Within LDA, GeSiO4 (Cm) (Cm order with 50% unlike pairs) (remark: doubtful: it includes the strain energy of another functional's geometry) is found to have a formation energy from the elements of -2.4 eV atom⁻¹.

Within PBE, NdNi6Sn6 (Cmcm) is found to have a formation energy from the elements of -0.3 eV atom⁻¹.

Within revPBE, ordered NaAlSi0.5Sn0.5 (P4mm) (remark: doubtful: it includes the strain energy of another functional's geometry) is found to have a formation energy from the elements of -0.1 eV atom⁻¹.

AlTaO4 (P-6m2) was studied in PBEsol (remark: doubtful: it includes the strain energy of another functional's geometry), where its formation energy from the elements equals -2.1 eV atom⁻¹.

2H-CuGaO2 was studied in LDA (remark: doubtful: it includes the strain energy of another functional's geometry), where its formation energy from the elements equals -1.6 eV atom⁻¹.

Ta2N2PCl (Pc) was studied in PET-OMAD-S (machine-learned potential), where its formation energy from the elements equals -0.9 eV atom⁻¹.

TiCuNiAl (P4mm) was studied in PBEsol, where its formation energy from the elements equals -0.4 eV atom⁻¹.

NaAg2VF6 (P21/c) was studied in PBE+U, where its formation energy from the elements equals -2.4 eV atom⁻¹.

Within SevenNet-0 (machine-learned potential), LaInBi (I41md) (remark: doubtful: it relaxed to a cell whose proportions differ from the given one's by over 8%) is found to have a formation energy from the elements of -0.5 eV atom⁻¹.

Within PBEsol, ordered Ta0.5Nb0.5P (Imm2) is found to have a formation energy from the elements of -1.1 eV atom⁻¹.

Within r2SCAN, CdLaPd (P-62m) (remark: doubtful: it includes the strain energy of another functional's geometry) is found to have a formation energy from the elements of -0.7 eV atom⁻¹.

Within vdW-DF2, NbPtTe4 (C2/m) (remark: doubtful: it relaxed to a cell whose proportions differ from the given one's by over 8%) is found to have a formation energy from the elements of -0.2 eV atom⁻¹.

Pt2Re2S7Se (P3m1) was studied in PBE+D3(BJ), where its formation energy from the elements equals -0.1 eV atom⁻¹.

Within PBE, LiSrLaNb3O9 (P3m1) is found to have a formation energy from the elements of -2.8 eV atom⁻¹.

Within SevenNet-l3i5 (machine-learned potential), KLaZr2O6 (I-42m) is found to have a formation energy from the elements of -3.1 eV atom⁻¹.

TiCo6Sn3Si3 (P3m1) was studied in PBE, where its formation energy from the elements equals -0.2 eV atom⁻¹.

SiSn (Pm-3m) was studied in optB88-vdW, where its formation energy from the elements equals 0.5 eV atom⁻¹.

Within PBE, ordered In0.25Al0.75P0.75As0.25 (Pmm2) is found to have a formation energy from the elements of -0.5 eV atom⁻¹.

Within PBEsol, Ag2CuSn (P3m1) is found to have a formation energy from the elements of 0.2 eV atom⁻¹.

Within PBE, ordered Hf0.5Zr0.5S2 (P-4m2) (remark: doubtful: it includes the strain energy of another functional's geometry) is found to have a formation energy from the elements of -1.3 eV atom⁻¹.

ordered CGe2.5Si2.5 (P3m1) was studied in LDA (remark: doubtful: it includes the strain energy of another functional's geometry), where its formation energy from the elements equals 0.4 eV atom⁻¹.

Within WC, B2 FeSi is found to have a formation energy from the elements of -0.6 eV atom⁻¹. In experiments on FeSi (P213), the formation enthalpy is -80.33 kJ/mol (298 K).

Within PBE+rVV10L, HfTi2N3 (P-3m1) (remark: doubtful: it includes the strain energy of another functional's geometry) is found to have a formation energy from the elements of -1.8 eV atom⁻¹.

In5NAs4 (R3m) was studied in PBEsol, where its formation energy from the elements equals 0.0 eV atom⁻¹.

SnMgO2 (P4mm) was studied in r²SCAN+D3(BJ), where its formation energy from the elements equals -1.9 eV atom⁻¹.

Within PBE, TiSTe (P-6m2) (remark: doubtful: it includes the strain energy of another functional's geometry) is found to have a formation energy from the elements of -0.8 eV atom⁻¹.

Within PBE, La5Mn4AuAl15 (I4mm) is found to have a formation energy from the elements of -0.3 eV atom⁻¹.

Within r2SCAN, InGaSe3 (P63/mmc) is found to have a formation energy from the elements of -0.5 eV atom⁻¹.

Within PBE+D3(BJ), Na2CdPb (F-43m) is found to have a formation energy from the elements of -0.2 eV atom⁻¹.

Within PBE, PrCr2Al9 (P6/mmm) is found to have a formation energy from the elements of -0.1 eV atom⁻¹.

Within LDA, Cu2P2Se7 (C2/m) (remark: doubtful: it includes the strain energy of another functional's geometry) is found to have a formation energy from the elements of 0.1 eV atom⁻¹.

Within PBE+U, CaDy2Cr2O7 (I4/mmm) is found to have a formation energy from the elements of -3.1 eV atom⁻¹.